Within PBEsol, a neutral N vacancy (site 6 of 6) in GaAl3B2N6 (Cm) (36-atom cell) is found to have a cell spin magnetic moment of 0.999 μB and a maximum atom-resolved spin moment of 0.188 μB.
Within PBE+D3, a mercury atom occupying a gallium lattice site in AlGaO3 (R3c) (1/8 substitution) (remark: doubtful: a missing or small moment may come from starting with too little spin, or none) is found to have a cell spin magnetic moment of 0.000 μB and a maximum atom-resolved spin moment of 0.000 μB.